Calculated properties

* scheelite-type DyNbO₄: r²SCAN theoretical density 7.17 g/cm^3, energy relative to the most stable decomposition products -111 meV/atom
* Sr5O4Te [I-4]: r²SCAN theoretical density 4.78 g/cm^3, atomisation energy per atom 4.89 eV/atom
* BaY₄Au₄ [No. 71]: r²SCAN theoretical density 8.48 g/cm^3, energy relative to the most stable decomposition products 72 meV/atom, atomisation energy per atom 4.36 eV/atom, DOS at EF 0.95 per eV per atom
* CaIrSi [No. 198]: r²SCAN theoretical density 6.85 g/cm^3, energy relative to the most stable decomposition products 115 meV/atom, atomisation energy per atom 5.42 eV/atom, DOS at EF 0.65 per eV per atom
* La₉C₄₈O₈ [No. 164]: r²SCAN theoretical density 4.07 g/cm^3, energy relative to the most stable decomposition products 29 meV/atom, atomisation energy per atom 7.31 eV/atom, DOS at EF 0.31 per eV per atom
* GdGa₁₈B₅N₂₄ [No. 1]: HSEsol theoretical density 6.03 g/cm^3, energy relative to the most stable decomposition products 211 meV/atom
* CsNO₃ [No. 205]: PBEsol theoretical density 3.59 g/cm^3, energy relative to the most stable decomposition products 24 meV/atom; vs measured: CsNO3 (hexagonal, P31): density = 3.68 g/cm³
* NiNb2O6 [P42/mnm]: r2SCAN+U theoretical density 5.55 g/cm^3, energy relative to the most stable decomposition products 30 meV/atom
* LuAlO₃ [No. 194]: r²SCAN theoretical density 7.35 g/cm^3, energy relative to the most stable decomposition products 83 meV/atom, atomisation energy per atom 6.82 eV/atom; vs measured: LuAlO3 (perovskite, Pnma): density = 8.34 g/cm³ (single crystal)
* ThIrIn [No. 189]: r²SCAN theoretical density 13.14 g/cm^3, energy relative to the most stable decomposition products -70 meV/atom, atomisation energy per atom 6.03 eV/atom, DOS at EF 0.60 per eV per atom
* K₃SrCaY₃Mn₄O₁₆ [No. 8]: r²SCAN theoretical density 4.71 g/cm^3, energy relative to the most stable decomposition products 37 meV/atom, atomisation energy per atom 5.44 eV/atom
* Li₄Hg₂₉Mn₂Se₃₂ [No. 8]: r2SCAN+rVV10 theoretical density 7.60 g/cm^3, energy relative to the most stable decomposition products 59 meV/atom, atomisation energy per atom 2.15 eV/atom
* NaPd7O12 [Im-3]: r²SCAN theoretical density 7.39 g/cm^3, energy relative to the most stable decomposition products 61 meV/atom, atomisation energy per atom 3.76 eV/atom, DOS at EF 0.26 per eV per atom
* Sr₃B₈O₁₃F₄ [No. 8]: r²SCAN theoretical density 4.06 g/cm^3, energy relative to the most stable decomposition products 6 meV/atom, atomisation energy per atom 6.44 eV/atom
* Bi₂ZnO₄ [No. 14]: r2SCAN+rVV10 theoretical density 8.63 g/cm^3, energy relative to the most stable decomposition products 38 meV/atom, atomisation energy per atom 3.99 eV/atom
* NiIrGa₂ [No. 4]: r2SCAN+rVV10 theoretical density 12.17 g/cm^3, atomisation energy per atom 5.06 eV/atom, DOS at EF 0.585 per eV per atom